We ran MACE-MPA-0 (machine-learned potential) on a (100) slab of SnZr₂ (Pnma) (5.9 Å thin film) and found that its surface formation energy is 1.36 J/m². We ran r2SCAN+rVV10 on a neutral Ge vacancy (V_Ge) (next to 4 Ge) in ordered Ge₀.₈Si₀.₂ (I4₁/amd) (50-atom host supercell) and found that its calculated E_LUMO − E_HOMO is 0.000 eV. When GaRh₅S₈ (F222) is calculated with DFT (r2SCAN), the density of states within about 0.4 eV of the Fermi energy is 0.502 states/eV per atom. We ran DFT (r2SCAN) on a Hg substitutional on Al (Hg_Al) (site 3 of 3) in Al₅NiCo₂ (R3̄m) (with 5% mercury) and found that its lattice parameter along the a axis is 2.728 Å, its length of lattice vector c is 51.93 Å, its mean distance between the dopant and its 12 nearest neighbours is 2.836 Å and its volume change per atom is 1.606 %. When the (100) surface of Zr2Pt2Ga (C2/c) (4.4 Å film) is calculated with HSEsol, the calculated band gap is 0.00 eV. We ran DFT-PBEsol on a neutral S vacancy (V_S) in a sheet of GeS (32-atom host supercell) (remark: doubtful) and found that its valence band maximum below the vacuum level is 5.89 eV. We ran OFR2 on Mo₂NbSe₆ (Cm) (remark: doubtful: it includes the strain energy of another functional's geometry) and found that its formation energy from the elements is -0.80 eV/atom. When Fe₄Mn₃ (I4mm) is calculated with MEAM (force field), the lowest zone-center optical phonon frequency (negative if imaginary) is 66.82 1/cm.